Mn5FeSn2 [Amm2], +2% uniaxial strain along [010]
functional: PET-OMat-S (machine-learned potential)
elastic strain energy: 3.433 meV per atom
uniaxial stress (tension positive): 4.065 GPa